Calculations on CaCoNiGe2 (#119) (biaxially strained by -2% in the (001) plane) with DFT-r2SCAN yield a volume of 16.0 A^3/atom.
Calculations on an isolated sheet of indium(III) iodide with HLE17 yield a theoretical energy band gap of 2.25 eV.
Calculations on Ti3V2N4 (#12) (under 4 GPa) with r2SCAN+SOC yield a density of electronic states g(E) within roughly 0.2 eV on either side of the Fermi level of 0.266 states/eV per atom.
With DFT-r2SCAN, we obtain for Ti2NbVO8 (#47) a volume of 10.7 A^3/atom.
Calculations on Al3P2As (#15) with DFT-HSE06 yield a theoretical energy band gap of 0.00 eV.
Calculations on K8NaLi3As4 (Imm2) with evGW0@PBEsol yield a theoretical minimum direct band gap of 0.954 eV.
With MACE-MPA-0 (machine-learned potential), we obtain for AuSbO2 (#166) (biaxially strained by -2% in the (0001) plane) an E_strain of 4.118 meV atom⁻¹ and an average in-plane stress (σxx + σyy)/2 (tensile > 0) of -1.936 GPa.
With optB88-vdW, we obtain for CaZn2O3 (#71) an effective mass of electrons of 0.28 m₀.